## unpassivated silicon (100) in the p(2×2) tilted-dimer structure, surface Si atom (bonded to 3 Si, and to O of the adsorbate; 0.4 Å below the adsorbate-free surface's top heavy atom) beside intact adsorbed acetic acid, adsorbed at an areal density of 0.85/nm²
r2SCAN on r2SCAN+rVV10 geometries results
ground-state Bader charge of Si: 0.69 e
Bader charge on Si in the core-hole state, including the charge of the hole: -0.32 e

## alpha-quartz silica, interstitial Cu (Cu(i)), charge +1, atom: Si with 4 O at 1.59 to 1.67 Å, 2.8 Å from the defect
r2SCAN results
ground-state Bader charge of Si: 3.25 e
defect-induced change in the Bader charge on silicon: -0.01 e

## bare Ir(111), Si atom (in SiH; bonded to H, and to 3 Ir of the surface) of reacted SiH3 (split into SiH (on Ir) and 2 × H (on Ir)), coverage 0.98 per nm²
r2SCAN on r2SCAN+rVV10 geometries results
remark: other products may be lower
ground-state Bader charge of Si: 2.01 e
Bader charge on Si in the core-hole state, including the charge of the hole: 0.64 e
Bader electrons gained by the adsorbate upon core-hole creation (overestimates the charge transfer): 2.03

## Si2N2O in Cmc21, vacancy of O next to a vacancy of O, charge +2
r2SCAN results
remark: the vacancy's electrons may be shared out unevenly
average partial charge from Bader analysis of 2 silicon atoms 2.5 Å away from the defect center: 2.30 e
average partial charge from Bader analysis of 2 nitrogen atoms 2.6 Å away from the defect center: -2.28 e
average partial charge from Bader analysis of 2 nitrogen atoms 2.8 Å away from the defect center: -2.29 e
average partial charge from Bader analysis of 2 nitrogen atoms 2.9 Å away from the defect center: -2.29 e
average partial charge from Bader analysis of 2 silicon atoms 3.3 Å away from the defect center: 2.95 e
average partial charge from Bader analysis of 2 nitrogen atoms 4.1 Å away from the defect center: -2.29 e

## β-silicon nitride in P6_3/m, S-on-N substitution (S(N)), charge -3, on the N site with 3 Si at 1.73 to 1.74 Å, atom: Si with 3 N at 1.98 to 1.99 Å, 1 S at 2.20 Å and 2 Si at 2.45 Å, 1.2 Å from the defect
r2SCAN results
ground-state Bader charge of Si: 2.38 e
defect-induced change in the Bader charge on silicon: -0.70 e

## 4H-silicon carbide, O-O pair (O(i)–O(i)), 4H structure, charge state 0, at the carbon site coordinated by 4 silicon atoms at 1.88 to 1.90 Å
r2SCAN results
average partial charge from Bader analysis of 2 silicon atoms 3.0 Å away from the defect center: 2.74 e
average partial charge from Bader analysis of 2 carbon atoms 3.0 Å away from the defect center: -2.69 e
average partial charge from Bader analysis of 2 carbon atoms 3.1 Å away from the defect center: -2.71 e
average partial charge from Bader analysis of 2 carbon atoms 3.5 Å away from the defect center: -2.75 e
net Bader charge of one carbon atom located 3.8 Å from the centre of the defect: -2.72 e

## bare NiSi(010), in the setting Pnma, whose b is the shortest axis, surface Si atom (bonded to 4 Ni and Si, and to O of the adsorbate; 0.1 Å above the adsorbate-free surface's top heavy atom) beside intact adsorbed CF3COOH, coverage 0.89 per nm²
r2SCAN on r2SCAN+rVV10 geometries results
remark: the thin slab distorts; the surface is metastable, as it has a lower form; at best metastable, as a reacted form is lower
ground-state Bader charge of Si: 1.00 e
Bader charge on Si in the core-hole state, including the charge of the hole: 0.34 e

## bare Cu(111), Si atom (bonded to H and 3 N) of intact adsorbed SiH(NMe2)3, coverage 1.14 per nm²
r2SCAN on r2SCAN+rVV10 geometries results
ground-state Bader charge of Si: 2.96 e
Bader charge on Si in the core-hole state, including the charge of the hole: 2.57 e
Bader electrons gained by the adsorbate upon core-hole creation (overestimates the charge transfer): 0.48

## ditungsten carbide in P-31m, vacancy-mediated migration of Si, substitutional on the W site, paired with V_W
r2SCAN results
Bader atomic charge of silicon in the transition-state configuration: 1.03 e
transition-state silicon magnetic moment: 0.0 μ_B
V_rel (saddle point): -4.4 Å^3
d_min(Si-C) at the TS: 2.00 angstrom
d_min(Si-W) at the TS: 2.47 angstrom

## Si-terminated bare CoSi2(111) surface (outermost trilayer Si-Co-Si), surface Si atom (bonded to 3 Co and 3 Si, and to O of the adsorbate; 0.1 Å above the adsorbate-free surface's top heavy atom) beside intact adsorbed acetone, adsorbed at an areal density of 0.91/nm²
r2SCAN on r2SCAN+rVV10 geometries results
remark: a bond of the surface opens
ground-state Bader charge of Si: 1.17 e
Bader charge on Si in the core-hole state, including the charge of the hole: 0.34 e

## bare Mo(110), Si atom (bonded to H, and to 3 Mo of the surface) of intact adsorbed Si2H6, coverage 0.89 per nm²
r2SCAN on r2SCAN+rVV10 geometries results
remark: partly dissociated, with a bond stretched by over 18%; at best metastable, as a reacted form is lower
ground-state Bader charge of Si: 1.16 e
Bader charge on Si in the core-hole state, including the charge of the hole: 0.17 e
Bader electrons gained by the adsorbate upon core-hole creation (overestimates the charge transfer): 1.62

## pristine ruthenium (0001) substrate, Si atom (bonded to 3 C and Cl) of intact adsorbed SiMe3Cl, adsorbed at an areal density of 0.99/nm²
r2SCAN on r2SCAN+rVV10 geometries results
remark: at best metastable, as a reacted form is lower
ground-state Bader charge of Si: 2.78 e
Bader charge on Si in the core-hole state, including the charge of the hole: 1.79 e
Bader electrons gained by the adsorbate upon core-hole creation (overestimates the charge transfer): 0.52